Calculated properties

According to RPBE//rev-vdW-DF2, Al(CH3)3 adsorbed on Al/Ni-terminated NiAl(110) precovered with 2.4 acac per nm² (1.64 nm² cell, acac: acetylacetonate) (remark: the same calculation in rev-vdW-DF2 missed its lab check on clean surfaces) has a binding energy to the surface (negative if bound) of 1.23 eV.
According to optB88-vdW//rev-vdW-DF2, an adlayer of NH3 on Si/Ti-terminated Ti5Si3(0001) (1.44 nm² cell) (remark: not checked against measurements; its magnetic state may differ from rev-vdW-DF2's) has an adsorption energy per adsorbate averaged over the adlayer, 6.3 per square nanometre, negative if bound of -0.92 eV.